formula, symmetry, method, result
tetragonal CdBeGe₂P₄, I4̄, LDA, calculated band gap 0.86 eV
trigonal Bi₂ZrTi₃P₂, P3m1, PBEsol, softest optical mode frequency at q = 0 (negative if unstable) 71.04 cm⁻¹